Cu₂Ni (101̄1) surface (P3̄m1), 10.2 Å film / hybrid DFT (HSE06) (remark: doubtful: it includes the strain energy of another functional's geometry) / surface energy 1.52 J/m2
Fr₅Br₂I₃ (110) surface (C2/m), 10.1 Å film / DFT (r2SCAN) / surface energy 0.19 J/m2
PtScMg (001) surface (Pnma), 4.1 Å film / PET-MAD-S 1.6 (machine-learned potential) / surface energy 1.04 J/m2
PdLiRbF₆ (112̄0) surface (P312), 5.2 Å film / BEEF-vdW (remark: doubtful: it includes the strain energy of another functional's geometry) / surface energy 0.71 J/m2
SnBiSe3 (P21/m), (010) surface, 6.0 Å film / DFT-PBEsol / surface energy 0.44 J/m2
ZnNi₄Sc₅ (110) surface (P4/mmm), 8.9 Å film / SevenNet-0 (machine-learned potential) / surface energy 1.11 J/m2
HfB (001) surface (Cmcm), 11.2 Å film / r2SCAN+SOC (remark: doubtful: it includes the strain energy of another functional's geometry) / surface energy 2.84 J/m2
Ba3LaAg4 (P4/mmm), (110) surface, 13.9 Å film / optB88-vdW (remark: doubtful: it includes the strain energy of another functional's geometry) / surface energy 0.76 J/m2
PtPdAgB (R3m), (11-20) surface, 7.7 Å film / r2SCAN+SOC (remark: doubtful: it includes the strain energy of another functional's geometry) / surface energy 1.45 J/m2
In₂B₂PAs₃ (010) surface (Cm), 9.3 Å film / SCAN+rVV10 (remark: doubtful: it includes the strain energy of another functional's geometry) / surface energy 0.38 J/m2
CsCO₃ (112̄0) surface (R3̄c), 11.9 Å film / DFT (r2SCAN) / surface energy 0.16 J/m2
La₂SbTe₃ (100) surface (P4/nmm), 6.6 Å film / DFT (LDA) (remark: doubtful: it includes the strain energy of another functional's geometry) / surface energy 0.96 J/m2